{"formula": "surface V_Si on ScSi(001) (CrB prototype, Sc/Si termination)", "case": "ideal cut", "xc": "PBEsol + transition-state theory with r2SCAN vibrations", "remark": "the same calculation in r2SCAN missed its lab check on pure metals' adatoms", "decimal logarithm of the defect diffusivity in cm²/s for surface migration across [100] at 300 °C": -19.3, "lg(δD) for surface mass transport, δD in cm³/s, T = 100 °C, across [100], stoichiometric crystal": -48.1, "lg(δD) for surface mass transport, δD in cm³/s, T = 300 °C, across [100], stoichiometric crystal": -34.6, "lg(δD) for surface mass transport, δD in cm³/s, T = 400 °C, across [100], stoichiometric crystal": -30.8}
{"formula": "SiC (silicon carbide)", "sg": "#216", "case": "S_C at the (111) intrinsic stacking fault, charge 0", "xc": "r2SCAN (VASP)", "remark": "not checked against measurements; the charge may not stay on the guest", "segregation energy at the site closest to the fault plane (negative = bound) [eV]": 0.802, "E_seg at the most stable site near the fault, negative for binding [eV]": 0.199, "change in the fault energy per 1% of sites (of the C sites, estimated for a dilute random solution) [mJ/m²]": 41.7}
{"formula": "e + MoF(NH2) → NH2 + MoF+ + 2e (dissociative ionization, gas phase)", "xc": "B2GP-PLYP-D3(BJ)//ωB97X-D3(BJ)", "remark": "not checked against measurements", "thermochemical threshold at 0 K [eV]": 11.45}
{"formula": "CO on Se's site in free-standing monolayer 2H-MoSe2", "xc": "HSE", "remark": "a lower bound, as the guest's own compounds aren't counted; not checked against measurements", "formation energy in the neutral charge state in the Mo-rich limit, with C referenced to graphite and O to gas-phase O2 [eV]": 0.04, "formation energy in the neutral charge state in the Se-rich limit, with C referenced to graphite and O to gas-phase O2 [eV]": 1.19}
{"formula": "free-standing Hf0.5Zr0.5O2 slab (parent phase: antipolar orthorhombic Pbca, orientation: (001), cation layers: 8)", "case": "indexed on a 10.0 × 5.2 × 5.1 Å cell, Hf and Zr in alternate planes, bare", "xc": "r2SCAN+rVV10", "remark": "not checked against measurements", "ECN of cation layer 1 from each surface, averaged over the two sides": 5.0, "ECN of cation layer 2 from each surface, averaged over the two sides": 6.7, "ECN of cation layer 3 from each surface, averaged over the two sides": 6.8, "ECN of cation layer 4 from each surface, averaged over the two sides": 6.9}
{"formula": "amorphous In-Ga oxide (In:Ga = 1:1)", "case": "In atom (bonded to 6 O at 2.09 to 2.27 Å), defect-free, quenched sample 3", "xc": "LAK on r2SCAN geometries", "remark": "such values missed their lab check, which had only other elements; a learned potential made the glass", "¹¹⁵In quadrupolar coupling constant C_Q [MHz]": 185}
{"formula": "beta-Ga2O3", "sg": "C2/m", "case": "In on Ga's site next to interstitial H, charge +1, at a 6-fold site of Ga, C1 symmetry, local vibrational mode: the 2nd highest of 3, a bend or wag of H across its bond to O", "xc": "r²SCAN", "fraction of the mode's kinetic energy localized on the defect's H atom": 0.96, "normalized kinetic energy distribution (KED) weight in the mode for a neighboring O atom 1.00 Å away from the defect's H": 0.03}
{"formula": "hydroxylated α-Al2O3(0001) surface with 15.3 bridging OH groups per nm²", "case": "surface O atom (bonded to 2 Al, and to Al of the adsorbate; accepting an H bond from O; 0.1 Å above the adsorbate-free surface's top heavy atom) beside the adsorbed product of the step O-H* + AlEt3 → O-AlEt2* + C2H6, coverage 0.73 per nm²", "xc": "r2SCAN+rVV10", "remark": "the product may have lower forms", "d_min(O–Al) [Å]": 1.80, "largest bond length d(O–Al) [Å]": 1.90, "bond length between surface O and adsorbate Al [Å]": 1.78, "H-to-acceptor distance in the hydrogen bond received from oxygen [Å]": 2.26}
{"formula": "wurtzite GaN", "case": "(0001) film at +1% biaxial strain", "xc": "r2SCAN+rVV10", "mass density ρ [g cm⁻³]": 6.057, "effective polar phonon frequency (⊥ c) [cm-1]": 542, "effective polar optical phonon frequency parallel to the c axis [cm-1]": 525}
{"formula": "a-InGaZnO (In:Ga:Zn = 1:4:1)", "case": "O atom (bonded to 2 Ga and 1 Zn; 3.81 Å from the defect) at interstitial H (charge -1; as H on metal; nearest metals Ga at 1.5 Å, Zn at 1.7 Å, Ga at 2.9 Å, Ga at 3.3 Å and Ga at 3.4 Å)", "xc": "HSE06 on r2SCAN geometries", "remark": "such values missed their lab check; a learned potential made the glass; usually not the lowest form at this charge", "¹⁷O quadrupolar coupling constant C_Q [MHz]": 5.17}
{"formula": "OH/NH-terminated β-Si3N4(0001) (6.0 OH/nm², 6.0 NH/nm²)", "case": "etch step (*N)2(*NH)SiF + HF(g) → (*N)2SiF2···*NH2 (HF adding across the Si-N back bond (to *NH), with a neighbouring group of the surface as the proton's relay), 1.50 nm² cell", "xc": "transition-state theory on RPBE//r2SCAN+rVV10", "remark": "r2SCAN+rVV10 missed its lab check on barriers; the surface is metastable, as it has a lower form", "log₁₀ of the barrier-crossing rate (s⁻¹ per free site) from the gas phase at 25 °C and 1 Torr": -17.2, "log₁₀ of the barrier-crossing rate (s⁻¹ per free site) from the gas phase at 250 °C and 1 Torr": -9.0, "log₁₀ of the barrier-crossing rate (s⁻¹ per free site) from the gas phase at 600 °C and 1 Torr": -4.6, "log₁₀ of the surface reaction rate constant k (s⁻¹) from the adsorbed state at 25 °C": -10.7, "log₁₀ of the surface reaction rate constant k (s⁻¹) from the adsorbed state at 250 °C": -1.0}
{"formula": "ScAl", "sg": "Pm-3m", "case": "O migration by the interstitial mechanism", "xc": "RPBE + harmonic transition-state theory on rescaled r2SCAN geometries and vibrations", "remark": "not checked against measurements", "log₁₀ D (D in m²/s) at 100 °C": -31.5, "log₁₀ D (D in m²/s) at 400 °C": -20.2, "log₁₀ D (D in m²/s) at 800 °C": -15.1, "Arrhenius activation energy E_a of diffusion at 400 °C [eV]": 1.86, "log10 D_0 (D_0 in m²/s, T = 400 °C)": -6.3}
{"formula": "a-InGaZnO (In:Ga:Zn = 3:1:1)", "case": "O atom (bonded to 4 In; 2.83 Å from the defect) at an O vacancy (charge 0; the missing O was bonded to 3 In; nearest metals In at 1.7 Å, In at 2.0 Å, In at 2.6 Å, Zn at 3.3 Å and In at 3.6 Å)", "xc": "LAK on r2SCAN geometries", "remark": "such values missed their lab check; a learned potential made the glass", "¹⁷O quadrupolar coupling constant C_Q [MHz]": 3.31}
{"formula": "gaseous Ru(Me-amd)2(CO)2", "case": "name: dicarbonylbis(N,N'-dimethylacetamidinato)ruthenium", "xc": "B2GP-PLYP-D3(BJ)//ωB97X-D3(BJ)", "remark": "not checked against measurements", "VIE [eV]": 7.25, "adiabatic IE [eV]": 6.98, "adiabatic electron affinity [eV]": 0.29, "anion VDE [eV]": 2.18}
{"formula": "reaction Ru(cymene)(chd)* → Ru(chd)* + cymene* on Ru(0001) precovered with 10.1 H per nm²", "case": "1.59 nm² cell, chd: 1,3-cyclohexadiene, cymene: p-cymene", "xc": "r2SCAN+rVV10//rev-vdW-DF2", "remark": "the same calculation in rev-vdW-DF2 missed its lab check on clean surfaces' barriers; the search may have missed a lower arrangement of the layer; the path may rise further; only an estimate, as no saddle converged", "activation energy (E_a) relative to the adsorbed reactant state [eV]": 1.01}
{"formula": "InGaZnO4 in a low-density amorphous state at 4.75 g/cm³", "case": "O atom (bonded to 2 Ga and 1 Zn; 3.76 Å from the defect) at interstitial H (charge -1; as H on metal; nearest metals In at 1.7 Å, Zn at 3.2 Å, Ga at 3.4 Å, Ga at 3.7 Å and Zn at 3.8 Å)", "xc": "HSE06 on r2SCAN geometries", "remark": "such values missed their lab check; a learned potential made the glass; usually not the lowest form at this charge", "¹⁷O quadrupolar coupling constant C_Q [MHz]": -4.50}